DFT results

r2SCAN predicts that a neutral Zn vacancy (site 1 of 5) in ZnS [Cm] (30-atom cell) has a calculated widest DOS gap near the Fermi level E_F of 2.624 eV and a calculated energy gap between occupied and unoccupied states of 0.000 eV. Experimentally, undoped ZnS (zincblende, F-43m) has a band gap of 3.8 eV (direct). LDA gives a (11-20)-oriented WC-type NbN surface (t_film = 10.2 Å) an average nearest-neighbor distance of 2.142 Å, a slab thickness between the outermost nuclei of 8.575 Å and a shortest interatomic contact of 2.034 Å. PET-OMAD-S (machine-learned potential) predicts that a neutral vacancy on the Ti sublattice (site 1 of 3) in Ti4CN3 [Pmmm] (32-atom supercell, referenced to the pure elements) has a defect formation enthalpy ΔH_f of 5.13 eV. revPBE gives a neutral vacancy on the Si sublattice (site 5 of 7) in Sn5Si7 [P1] (24-atom cell, Sn-rich growth conditions) (remark: doubtful: it includes the strain energy of another functional's geometry) a defect formation enthalpy ΔH_f of 1.49 eV. r2SCAN gives TiMoSi2 [Pmn21] an average volume per atom of 14.4 Å³/atom. PBEsol gives a neutral vacancy on the Te sublattice (6-fold site) in a sheet of SnSb2Te4 (cell size N_atoms = 28) (remark: doubtful) an electron affinity of 4.31 eV. PBE predicts that a (10-10)-oriented MoC surface [P6_3/mmc] (t_film = 12.6 Å) has a surface formation energy of 2.15 J m⁻². MACE-MPA-0 (machine-learned potential) predicts that VHfS4 [P2/m] (remark: doubtful: it includes the strain energy of another functional's geometry) has a ΔH_f of -1.14 eV per atom. r2SCAN predicts that a substitutional I impurity at the Te site (site 2 of 2) in Zr2SSe2Te [P3m1] (1 in every 8 substituted) (remark: doubtful: it includes the strain energy of another functional's geometry) has a ΔE_sub of -0.62 eV. GFN1-xTB (tight binding) gives a neutral Zr-on-Mo antisite in ZrMoS4 [P-6m2] (24-atom cell) (remark: doubtful: it relaxed to a cell whose proportions differ from the given one's by over 8%) a mean density of states in a window of roughly ±0.4 eV centred on E_F of 0.417 states/eV per atom. PET-OMat-S (machine-learned potential) gives a (1 0 0)-oriented YRu2Si2 surface [I4/mmm] (t_film = 6.2 Å) a surface formation energy of 2.17 J m⁻². LAK predicts that a nanosheet of Bi3Sb3Se5S4 (remark: doubtful) has an electron affinity of 4.75 eV. r2SCAN+D3(BJ) predicts that a nanosheet of W2MoReS8 [Pm] (2 monolayers) has a mean density of states in a window of roughly ±0.2 eV centred on E_F of 0.362 states/eV per atom. PBE+D3(BJ) gives SbVS4 [P-6m2] a mean density of states in a window of roughly ±0.4 eV centred on E_F of 0.513 states/eV per atom, a spin polarization near E_F of -15.79 % and a highest spin magnetic moment among all atomic sites of 0.774 μB. Stillinger-Weber (force field) gives CdHg4STe4 [Cm] a bulk modulus B of 47 GPa. r2SCAN predicts that a substitutional In impurity at the Zn site in Mg3ZnO4 [P3m1] (1 in every 4 substituted) (remark: doubtful) has a total spin magnetic moment of the cell of 0.124 μB and a highest spin magnetic moment among all atomic sites of 0.020 μB. LAK gives a substitutional Ge impurity at the As site in In4As3P [P-43m] (1 in every 12 substituted) (remark: doubtful: it includes the strain energy of another functional's geometry) a ΔE_sub of 1.63 eV. PET-MAD-S 1.6 (machine-learned potential) gives the (100) surface of LaRu2Si2 [I4/mmm] (8.4 Å film) a surface formation energy of 2.04 J m⁻². PBE gives a (11-20)-oriented Mg2SSe surface [P3m1] (t_film = 12.5 Å) an electron affinity of 3.33 eV. AM05 predicts that a substitutional C impurity at the N site (site 2 of 6) in YScInN3 [Cm] (1 in every 12 substituted) has a total spin magnetic moment of the cell of 0.918 μB and a highest spin magnetic moment among all atomic sites of 0.201 μB. GLLB-SC predicts that a sheet of ScSb3SeTe5 [Cm] (2 layers) has a calculated energy gap of 0.75 eV. PET-OMat-S+D3(BJ) (machine-learned potential) gives Ga2TeS [P-6m2] a ΔH_f of -0.45 eV per atom. r2SCAN predicts that a (0 0 1)-oriented orthorhombic MnP surface (t_film = 11.7 Å) (remark: doubtful) has a workfunction of 5.09 eV. HSE06 predicts that a (1 0 0)-oriented Li2MgZrO4 surface [I-4m2] (t_film = 10.5 Å) has an electron affinity of 1.46 eV.